Computed values

At the r2SCAN+rVV10 level, amorphous C35B30N27Si8 at 2.803 g/cm³ (remark: a learned potential made the glass) shows a Young modulus of 354 GPa, a ⟨CN⟩ of 3.43, an average bond length of 1.564 Å, a formation energy of -0.237 eV atom⁻¹ and a pressure of 5.0 GPa. At the r2SCAN+rVV10 level, melt-quenched amorphous Ge27Ag15S58 (remark: a learned potential made the glass) shows a mass density of 3.860 g/cm³, a Young modulus of 28.7 GPa, a ⟨CN⟩ of 3.23, an average bond length of 2.377 Å and a formation energy of -0.215 eV atom⁻¹. According to hybrid DFT (HSE06), amorphous Si93La7 oxynitride with 16% N (remark: a learned potential made the glass) has a calculated E_gap (incl. tail states) of 5.20 eV. According to r2SCAN with HSE06's shift, amorphous Si54K30B16 oxide (remark: a learned potential made the glass) has a calculated band gap energy by the Tauc method of 6.45 eV and a n(633 nm) of 1.484. At the DFT (r2SCAN) level, a-Ni44Pt31B18P7 (remark: a learned potential made the glass) shows a mass density of 12.78 g/cm³, a ⟨CN⟩ of 11.1, an average bond length of 2.491 Å and a formation energy of -0.184 eV atom⁻¹. At the r2SCAN with HSE06's shift level, melt-quenched amorphous Ge20Ga12Te43S25 (remark: a learned potential made the glass) shows a n(1550 nm) of 3.547. According to r2SCAN+rVV10, amorphous Si63B37 oxynitride with 31% N (remark: a learned potential made the glass) has a mass density of 2.276 g/cm³, a Young modulus of 88.5 GPa, a mean cation coordination number of 3.62, an average bond length of 1.585 Å and a formation energy of -2.17 eV atom⁻¹. At the r2SCAN+rVV10 level, melt-quenched amorphous 65SiO2–11.7Al2O3–11Y2O3–12.3ZrO2 (mol%) (remark: a learned potential made the glass) shows a mass density of 3.294 g/cm³, a Young modulus of 88.1 GPa, a mean cation coordination number of 4.71, an average bond length of 1.885 Å and a formation energy of -3.22 eV atom⁻¹. At the a learned potential level, melt-quenched amorphous 63.6SiO2–15.6Al2O3–14.3La2O3–6.5SrO (mol%) shows a mass density of 3.490 g/cm³, a total atomic number density of 69.11 atoms/nm³ and a mean cation coordination number of 4.864. According to r2SCAN+rVV10, melt-quenched amorphous Si0.69La0.18Zr0.13O0.622N0.859 (remark: a learned potential made the glass) has a mass density of 4.017 g/cm³, a Young modulus of 121 GPa, a mean cation coordination number of 4.76, an average bond length of 2.009 Å and a formation energy of -2.06 eV atom⁻¹. According to DFT (r2SCAN), melt-quenched amorphous Ge31Si19Te36S14 (remark: a learned potential made the glass) has a static relative permittivity of 17.5. According to DFT (r2SCAN), amorphous Al45Si38Y12B5 oxynitride with 15% N (remark: a learned potential made the glass) has a static relative permittivity of 7.88. At the r2SCAN with HSE06's shift level, amorphous Ta50Bi25Ti25 oxide (remark: a learned potential made the glass) shows a calculated band gap energy by the Tauc method of 4.04 eV and a n(633 nm) of 2.281. At the r2SCAN+rVV10 level, amorphous Ge16Te50S34 (remark: a learned potential made the glass) shows a mass density of 4.443 g/cm³, a Young modulus of 18.4 GPa, a ⟨CN⟩ of 2.37, an average bond length of 2.487 Å and a formation energy of -0.0621 eV atom⁻¹. At the r2SCAN with HSE06's shift level, melt-quenched amorphous 88.9HfO2–11.1La2O3 (mol%) (remark: a learned potential made the glass) shows a calculated band gap energy by the Tauc method of 5.44 eV and a n(633 nm) of 2.089. According to a learned potential, amorphous Sb24Ge11.5Se64.5 has a mass density of 4.729 g/cm³ and a total atomic number density of 32.17 atoms/nm³. At the r2SCAN with HSE06's shift level, melt-quenched amorphous 67.5SiO2–10.7K2O–7.7P2O5–14.2GeO2 (mol%) (remark: a learned potential made the glass) shows a calculated band gap energy by the Tauc method of 6.00 eV and a n(633 nm) of 1.488. According to DFT (r2SCAN), amorphous Si43Ta37La20 oxynitride with 40% N (remark: a learned potential made the glass) has a formation energy of -2.275 eV atom⁻¹. At the r2SCAN with HSE06's shift level, melt-quenched amorphous Ge29Si21In8Te42 (remark: a learned potential made the glass) shows a n(1550 nm) of 4.248. At the r2SCAN with HSE06's shift level, amorphous Ta50Bi27Pb23 oxide (remark: a learned potential made the glass) shows a calculated band gap energy by the Tauc method of 4.11 eV and a n(633 nm) of 2.182. According to DFT (r2SCAN), amorphous B55C35N10 at 3.082 g/cm³ (remark: a learned potential made the glass) has a static relative permittivity of 14.0. According to DFT (r2SCAN), melt-quenched amorphous 34.4ZnO–32.2SiO2–11.1In2O3–22.2WO3 (mol%) (remark: a learned potential made the glass) has a static relative permittivity of 8.93. According to DFT (r2SCAN), a-Fe49Co31B20 (remark: a learned potential made the glass) has a mass density of 7.710 g/cm³, a ⟨CN⟩ of 12.3, an average bond length of 2.454 Å and a formation energy of 0.00833 eV atom⁻¹. According to r2SCAN with HSE06's shift, melt-quenched amorphous Ge47Sb23S18Te12 (remark: a learned potential made the glass; this method failed a lab check: Tauc gap, between like materials) has a calculated band gap energy by the Tauc method of 0.290 eV.